According to r²SCAN+rVV10 shifted to the HSE06 gap, BaAl2Te4 (space group I422) has a theoretical onset above band gap of 0.91 eV, an onset of direct absorption at 10 per μm of 3.38 eV, a direct absorption at 589 nm of 0.00 per μm and an efficiency of an ideal solar cell 0.5 μm thick by direct absorption of 2.9 %.